DFT results

We ran r²SCAN on the point defect La_Y (10-fold site) in tetragonal Y5Ir3 (P4/ncc, tetragonal) (1 out of 20) and found that its lattice parameter a is 10.91 Å, its c-axis lattice parameter is 6.409 Å, its mean dopant-site bond length (CN = 10) is 3.172 Å and its relative change in volume per atom is 0.694 %.
We ran HSE06@PBE on the (11-20) surface of hexagonal CaFCl (P63/mmc, hexagonal) (d_slab = 5.9 Å) and found that its conduction band minimum below the vacuum level is 1.6 eV.
We ran LAK on ZrSn3S8 (P2/m) (remark: doubtful: it includes the strain energy of another functional's geometry) and found that its ΔH_f is -0.8 eV/atom.
We ran DFT-LDA on the neutral point defect Va_Ru (next to 4 Al and 4 Ru) in cubic Ru3Al (Fm-3m, cubic) (32-atom simulation cell) and found that its mean outward displacement of first-shell atoms from the defect site is -0.204 Å and its maximum host-atom displacement Δr_max is 0.269 Å.
When a (001) film of MnAlGe (about 12 Å thick) is calculated with GGA-PBEsol, the density of electronic states g(E) within roughly 0.2 eV on either side of the Fermi level is 0.517 states/eV per atom, the spin polarization ratio near the Fermi energy is -8.05 % and the largest local spin magnetic moment μ_spin is 1.970 Bohr magnetons.
We ran GGA-PBE on the point defect Zn_Al in orthorhombic Ni2AlAs (Pmn21, orthorhombic) (with 12.5% zinc and -0.8% equibiaxial strain parallel to (001) in the ordered crystal's frame) and found that its density of electronic states g(E) within roughly 0.4 eV on either side of the Fermi level is 0.373 states/eV per atom.
When tetragonal Ba6HfTiO10 (I-42m, tetragonal) is calculated with SevenNet-0 (machine-learned potential) (remark: doubtful: the cell and its end members may not have kept one structure), the Ba3TiO5–Ba3HfO5 mixing energy (I4/mcm endmembers as reference) is 3.656 meV/atom.
We ran r²SCAN on the (010) surface of orthorhombic InGaAlP3 (Imm2, orthorhombic) (d_slab = 9.9 Å) and found that its conduction band minimum below the vacuum level is 4.3 eV.
We ran GGA-PBEsol on the (101) surface of tetragonal RhPb2 (I4/mcm, tetragonal) (d_slab = 11.2 Å) and found that its density of electronic states g(E) within roughly 0.2 eV on either side of the Fermi level is 0.671 states/eV per atom.
We ran HSE on a two-dimensional structure of MgCl2 and found that its VBM depth below vacuum is 9.2 eV.
When Cl substituting for Br in VPBr (P63mc) (1 in 8) is calculated with PBE+D3(BJ), the lattice parameter a is 3.261 Å, the c-axis lattice parameter is 11.73 Å, the mean dopant-site bond length (CN = 3) is 2.433 Å and the relative change in volume per atom is -0.884 %.
When orthorhombic WHfS4 (Pmma, orthorhombic) is calculated with DFT-LDA, the density of electronic states g(E) within roughly 0.4 eV on either side of the Fermi level is 0.497 states/eV per atom.
We ran r²SCAN on the neutral point defect Li_i in trigonal Si2CGe (P3m1, trigonal) (32-atom simulation cell) and found that its density of electronic states g(E) within roughly 0.4 eV on either side of the Fermi level is 0.175 states/eV per atom.
When the (001) surface of stranskiite (CuZn2As2O8) (d_slab = 6.3 Å) is calculated with GGA-PBEsol, the magnetic moment per atom is 0.1 μB/atom.
We ran GGA-PBEsol on tetragonal ordered Sc0.6In0.4N (I4/mmm, tetragonal) (remark: without LO-TO splitting) and found that its maximum zone-center phonon frequency (no LO-TO splitting) is 622 cm-1.
When the (110) surface of zinc-blende GaP (d_slab = 3.8 Å) is calculated with RPBE, the VBM depth below vacuum is 5.4 eV. Measurements on it find an ionisation energy of 5.98 eV (single crystal, (110) face, 1x1 surface).